DFT results

| Crystal | Symmetry | Theory | Result |
|---|---|---|---|
| cubic BaSrCrSnO6 | F-43m | HSE06 | maximum absolute local magnetic moment on Cr (atomic-sphere integration) 1.70 Bohr magnetons |
| orthorhombic VOF | Pmn21 | HSE06 | maximum absolute local magnetic moment on V (atomic-sphere integration) 1.52 Bohr magnetons |
| triclinic RbAu2F8 | P-1 | HSE06 | maximum absolute local magnetic moment on Au (atomic-sphere integration) 0.20 Bohr magnetons; maximum absolute local magnetic moment on F (atomic-sphere integration) 0.13 Bohr magnetons |
| triclinic VOF2 | P1 | HSE06 | maximum absolute local magnetic moment on V (atomic-sphere integration) 0.77 Bohr magnetons; maximum absolute local magnetic moment on O (atomic-sphere integration) 0.13 Bohr magnetons |